First-principles data

Cu₂CdGeSe₂S₂ (#111), (2,2) superlattice by HSE -> D_calc 5.114 g/cc, mean nearest-neighbour (NN) spacing 2.351 Å, unit cell dimension a 5.651 Å, lattice parameter c 10.86 Å, mean interatomic distance between selenium and its 4 nearest neighbouring atoms 2.475 Å, mean interatomic distance between sulfur and its 4 nearest neighbouring atoms 2.370 Å
delta-AuSn (#194) by r²SCAN -> density of states within about 0.4 eV of the Fermi energy 0.325 states/eV per atom, shear modulus (VRH average) 22.74 GPa, Hill Young's modulus EH 62.66 GPa, elastic stiffness constant C11 108.3 GPa, elastic stiffness constant C12 78.38 GPa, elastic stiffness constant C13 61.52 GPa; vs lab value: Young's modulus = 71 GPa (δ, polycrystal, resonance)